Task: estimate the r2SCAN+rVV10+SOC result for La₂Zn₂AsSbO₂ (P4mm, #99).
Answer: calculated widest gap in the density of states around EF 0.277 eV and calculated highest occupied to lowest unoccupied eigenvalue gap 0.277 eV

Task: estimate the DFT (PBEsol) result for AuCuGa2O4 (P-6m2).
Answer: lowest ω_opt(Γ) (< 0 if imaginary) 50.13 cm⁻¹

Q: What does HISS give for a (100)-oriented YHOSe surface (P2₁/m, #11) (5.1 Å thick film)?
A: The calculated Eg is 3.94 eV.

Q: What does r2SCAN+D3(BJ) give for InSiS₃ (P3̄1m, #162)?
A: The orientationally averaged effective hole mass (harmonic average) is 1.630 m_0, the Voigt–Reuss–Hill shear modulus is 20.44 GPa, the isotropic Young's modulus in the Voigt–Reuss–Hill (VRH) scheme is 51.71 GPa, the C11 is 130.7 GPa, the C12 is 39.82 GPa and the C13 is 8.33 GPa.